## monoclinic Ag2CuSn [#11], (010) face, 4.6 Å thin film
RPBE results
remark: doubtful
density of electronic states g(E) within roughly 0.2 eV on either side of the Fermi level: 0.494 states/eV per atom

## trigonal InGa3S4 [#156], As replacing S (AsS) (site 2 of 4), 1-in-16 replacement
r2SCAN+rVV10 results
total magnetization of the cell: 0.981 μ_B
maximum spin magnetic moment on a single atom: 0.295 μ_B

## MgTa2O6 [P42/mnm], (001) surface, 18.4 Å film
PET-MAD-S 1.6 (machine-learned potential) results
E_surf: 2.27 J m-2

## tetragonal Cd2SeS [#115]
Stillinger-Weber (force field) results
atomic volume: 26.2 Å³ per atom

## hexagonal Ta3NbSe8 [#187], neutral Ta vacancy (VTa) (site 2 of 2), cell size N_atoms = 36
PBE+rVV10L results
density of electronic states g(E) within roughly 0.4 eV on either side of the Fermi level: 0.551 states/eV per atom

## Si, (001) film, about 10 Å thick
optB88-vdW results
calculated energy gap: 0.00 eV

## orthorhombic Li2PdO2 [#71]
r2SCAN+D3(BJ)-ATM results
calculated max. energy gap near E_F: 1.538 eV
calculated highest occupied to lowest unoccupied eigenvalue gap: 1.538 eV

## Sn6C5Ge [P3m1], N substituting for C (site 2 of 5), 20% N
rev-vdW-DF2 results
length of lattice vector a: 3.646 angstrom
c-axis lattice parameter: 19.09 angstrom
average distance from the dopant site to its 4 nearest neighbors: 2.219 angstrom
ΔV/V (per-atom volumes): 1.659 %

## B1 InN
DFT (LDA) results
remark: doubtful: it includes the strain energy of another functional's geometry
formation enthalpy: -0.03 eV/atom
experimental value: InN (wurtzite, P63mc): formation enthalpy = -19.3 kJ/mol

## rhombohedral TiBi2AlO6 [#148], (11-20) face, 5.5 Å thin film
DFT-r2SCAN results
CBM depth below vacuum: 3.53 eV

## orthorhombic MoReS4 [#51], isolated sheet, 2L
PBE+D3(BJ) results
work function φ: 4.39 eV

## orthorhombic GeSnO4 [#65]
DFT-PBEsol results
remark: doubtful: it includes the strain energy of another functional's geometry
formation enthalpy: -1.71 eV/atom

## trigonal Ga3As2Sb [#156], (11-20) face, 8.2 Å thin film
vdW-DF-cx results
remark: doubtful: it includes the strain energy of another functional's geometry
E_surf: 0.66 J m-2

## trigonal Sn2S3Se [#156], neutral Se vacancy (VSe), vs. pure elements, 24 atoms/cell
PBE+D3(BJ) results
E_form: 1.42 eV

## trigonal AgGaO2 [#156], neutral antisite Ga on the Ag sublattice (GaAg), vs. pure elements, 36 atoms/cell
DFT (LDA) results
E_form: -3.10 eV

## monoclinic V2MoO8 [#8], isolated sheet, 1 layer thick
rVV10 results
cleaving energy: 0.46 J m-2

## orthorhombic GaAl4P5 [#44], (100) face, 3.9 Å thin film
HSE06@PBE results
CBM depth below vacuum: 3.51 eV

## rhombohedral WRu [#166], (11-20) face, 4.1 Å thin film
DFT-PBE results
work function φ: 4.06 eV

## orthorhombic TaFeP [#62]
DFT (LDA) results
density of electronic states g(E) within roughly 0.4 eV on either side of the Fermi level: 0.440 states/eV per atom

## anti-CdCl2-type Cs2O, (11-20) face, 8.2 Å thin film
HSEsol results
E_vac − E_VBM: 2.62 eV

## Si2GeSn [R3m], (11-20) surface, 8.2 Å film, hydrogen-capped
DFT-PBEsol results
surface formation energy with respect to the bulk and H2 molecules: 0.225 J m-2

## orthorhombic Zr3VN4 [#65]
DFT-PBEsol results
atomic volume: 11.1 Å³ per atom

## β-Y2Si2O7 [C2/m], (110) surface, 16.1 Å film
DFT-PBEsol results
E_vac − E_VBM: 6.41 eV

## monoclinic Ga4AlSb5 [#8], neutral Sb vacancy (VSb) (site 5 of 5), cell size N_atoms = 30
DFT-PBE results
remark: doubtful: the moment doesn't fit the electron count, so bands are partly filled on this k-mesh
total magnetization of the cell: 0.556 μ_B
maximum spin magnetic moment on a single atom: 0.037 μ_B

## SiS2, (110) film, about 10 Å thick, with Se for the outermost S
DFT (LDA) results
CBM depth below vacuum: 4.10 eV

## hexagonal PaPt3 [#194], (0001) face, 7.5 Å thin film
r2SCAN+SOC results
remark: doubtful: it includes the strain energy of another functional's geometry
E_surf: 1.48 J m-2

## hexagonal WMoTe4 [#187]
HSEsol results
calculated max. energy gap near E_F: 1.169 eV
calculated highest occupied to lowest unoccupied eigenvalue gap: 1.169 eV

## rocksalt MgO, (001) face, 10.5 Å thin film
HSE03 results
calculated E_g^dir: 4.733 eV
experimental value: bulk MgO (rock salt, Fm-3m): band gap = 7.7 eV

## MoSi2-type Hf2Cu [#139], (001) face, 16.8 Å thin film
DFT-r2SCAN results
work function φ: 3.79 eV

## trigonal Fe3Co3NiPd2 [#157]
DFT-PBE results
remark: doubtful: it includes the strain energy of another functional's geometry
mixing enthalpy with respect to P3m1 FeCoPd and P3m1 FeCoNi: 10.60 meV atom⁻¹

## hexagonal Pt2Si3 [#194], (0001) face, 6.1 Å thin film
rSCAN results
work function φ: 4.39 eV

## tetragonal FeRu [#123]
DFT-PBEsol results
Debye temperature derived from elastic moduli: 592.5 K